Calculated properties

## PdSeO3 (P21/m), Cl on O's site, site 4f at 0.3 0.54 0.29
r2SCAN+rVV10 with HSE06 band edges results
remark: further charges may be stable
N$_{unpaired}$ (q = +1): 0.00
N$_{unpaired}$ (q = 0): 1

## rutile (TiO$_2$), Mn at an interstitial site
r2SCAN with HSE06 band edges results
remark: further charges may be stable
N$_{unpaired}$ (q = +6): 1
N$_{unpaired}$ (q = +4): 3
N$_{unpaired}$ (q = +2): 3
N$_{unpaired}$ (q = +1): 0.00

## NiAs-type MgTe, Co on the Mg site
r2SCAN+rVV10 with HSE06 band edges results
N$_{unpaired}$ (q = +1): 0.00
N$_{unpaired}$ (q = 0): 3
N$_{unpaired}$ (q = -1): 2

## Sr$_2$BiScO$_6$ (strontium bismuth scandium oxide) (P2$_1$/c), Sr vacancy
r2SCAN with HSE06 band edges results
N$_{unpaired}$ (q = +2): 2
N$_{unpaired}$ (q = +1): 1
N$_{unpaired}$ (q = 0): 0.00
N$_{unpaired}$ (q = -1): 1
N$_{unpaired}$ (q = -2): 0.00

## La3AgO6 (P2/m), Mg on La's site, site 2n at 0.39 0.5 0.23
r2SCAN with HSE06 band edges results
N$_{unpaired}$ (q = +2): 1
N$_{unpaired}$ (q = +1): 0.00
N$_{unpaired}$ (q = -1): 0.00

## tetragonal YNbO$_4$ (I4$_1$/a), Nb-on-Y antisite defect
r2SCAN with HSE06 band edges results
remark: further charges may be stable
N$_{unpaired}$ (q = +2): 0.00
N$_{unpaired}$ (q = +1): 1
N$_{unpaired}$ (q = 0): 2
N$_{unpaired}$ (q = -1): 3

## ordered In$_{0.5}$Ga$_{0.5}$N (Pmc2$_1$), C on the N site, site 2a: 0 0.18 0.6
r2SCAN with HSE06 band edges results
remark: further charges may be stable
N$_{unpaired}$ (q = 0): 1
N$_{unpaired}$ (q = -1): 0.00

## Mg2AsN3 (Cmc21), V on Mg's site
r2SCAN with HSE06 band edges results
N$_{unpaired}$ (q = +3): 0.00
N$_{unpaired}$ (q = +2): 1
N$_{unpaired}$ (q = +1): 2
N$_{unpaired}$ (q = 0): 3

## MgCN$_2$ (P6$_3$/mmc), O on the N site
r2SCAN with HSE06 band edges results
N$_{unpaired}$ (q = +1): 0.00
N$_{unpaired}$ (q = 0): 1
N$_{unpaired}$ (q = -1): 0.00

## δ′-SrSiO3 (P21/c), Al on Si's site, site 4e at 0.16 0.09 0.41
r2SCAN with HSE06 band edges results
N$_{unpaired}$ (q = +1): 0.00
N$_{unpaired}$ (q = 0): 1
N$_{unpaired}$ (q = -1): 0.00

## MgScGaO$_4$ (magnesium scandium gallium oxide) (Imma), Zn on the Ga site
r2SCAN with HSE06 band edges results
remark: further charges may be stable
N$_{unpaired}$ (q = 0): 1
N$_{unpaired}$ (q = -1): 0.00

## Cs$_2$O$_2$ (cesium oxide) (Immm), Cs vacancy
r2SCAN+rVV10 with HSE06 band edges results
remark: further charges may be stable
N$_{unpaired}$ (q = 0): 1
N$_{unpaired}$ (q = -1): 0.00

## Ba3TiS5 (I4/mcm), P on S's site, site 16l at 0.15 0.65 0.35
r2SCAN+rVV10 with HSE06 band edges results
N$_{unpaired}$ (q = +2): 1
N$_{unpaired}$ (q = +1): 0.00
N$_{unpaired}$ (q = -1): 0.00

## benitoite-type BaSnSi3O9, Si monovacancy
r2SCAN with HSE06 band edges results
N$_{unpaired}$ (q = +2): 0.00
N$_{unpaired}$ (q = +1): 1
N$_{unpaired}$ (q = 0): 2
N$_{unpaired}$ (q = -1): 1
N$_{unpaired}$ (q = -2): 0.00
N$_{unpaired}$ (q = -3): 1

## ZnSc$_2$S$_4$ thiospinel, S-on-Zn antisite defect
r2SCAN with HSE06 band edges results
remark: further charges may be stable
N$_{unpaired}$ (q = +2): 0.00
N$_{unpaired}$ (q = +1): 1
N$_{unpaired}$ (q = 0): 0.00

## alpha-As$_2$Se$_3$, Se vacancy, reduced coordinates (0.13, 0.62, 0.6), position 4e
r2SCAN+rVV10 with HSE06 band edges results
remark: further charges may be stable
N$_{unpaired}$ (q = +2): 0.00
N$_{unpaired}$ (q = 0): 0.00
N$_{unpaired}$ (q = -1): 1

## La2NBr2F (Ibam), O on N's site
r2SCAN with HSE06 band edges results
remark: further charges may be stable
N$_{unpaired}$ (q = +1): 0.00
N$_{unpaired}$ (q = 0): 1

## ordered Mg$_{0.25}$Cd$_{0.25}$Zn$_{0.5}$Te (I$\bar{4}$2m), Mg vacancy
r2SCAN+rVV10 with HSE06 band edges results
remark: further charges may be stable
N$_{unpaired}$ (q = +2): 0.00
N$_{unpaired}$ (q = 0): 0.00
N$_{unpaired}$ (q = -1): 1
N$_{unpaired}$ (q = -2): 0.00

## monoclinic Ga$_2$S$_3$, S-on-Ga antisite defect, site 4a: 0 0.07 0
r2SCAN with HSE06 band edges results
remark: further charges may be stable
N$_{unpaired}$ (q = +2): 1
N$_{unpaired}$ (q = +1): 0.00
N$_{unpaired}$ (q = 0): 1
N$_{unpaired}$ (q = -1): 0.00
N$_{unpaired}$ (q = -3): 0.00

## Sr2GaSbO6 (I4/m), Sb vacancy
r2SCAN with HSE06 band edges results
N$_{unpaired}$ (q = -4): 1
N$_{unpaired}$ (q = -5): 0.00

## Sr6SnO8 (Fm-3m), Cl on O's site, site 24e at 0.21 0 0
r2SCAN with HSE06 band edges results
N$_{unpaired}$ (q = +1): 0.00
N$_{unpaired}$ (q = 0): 1
N$_{unpaired}$ (q = -1): 0.00

## Al2Te5 (C2/m), F on Te's site, site 4i at 0.41 0 0.12
r2SCAN+rVV10 with HSE06 band edges results
remark: further charges may be stable
N$_{unpaired}$ (q = +1): 0.00
N$_{unpaired}$ (q = -1): 0.00
N$_{unpaired}$ (q = -2): 1
N$_{unpaired}$ (q = -3): 0.00

## CaMgB$_{14}$ (calcium magnesium boride) (Imma), Ca vacancy
r2SCAN with HSE06 band edges results
N$_{unpaired}$ (q = +1): 1
N$_{unpaired}$ (q = 0): 0.00
N$_{unpaired}$ (q = -1): 1
N$_{unpaired}$ (q = -2): 0.00

## ordered Mg$_{0.5}$Zn$_{0.5}$Se (R3m), N on the Se site, site 3a: 0 0 0.62
r2SCAN+rVV10 with HSE06 band edges results
remark: further charges may be stable
N$_{unpaired}$ (q = 0): 1
N$_{unpaired}$ (q = -1): 0.00